Simulation summary

According to HSE06 on r2SCAN geometries, an In atom (bonded to 5 O; 3.50 Å from the defect) at an O vacancy (charge +2; the missing O was bonded to 1 In and 2 Ga; nearest metals Ga at 1.7 Å, In at 2.3 Å, Ga at 2.9 Å, Ga at 3.0 Å and In at 3.5 Å) in a-InGaZnO (In:Ga:Zn = 3:2:1) (remark: such values missed their lab check, which had only other elements; a learned potential made the glass) has a QCC C_Q for In-115 of -93 MHz.
At the DD-RSH-CAM level, a Ba(Y) center in rhombohedral yttrium oxyfluoride (remark: this method missed its lab check) shows a maximum stable charge state of 3 e and a lowest value of q among the stable charge states of -1 e.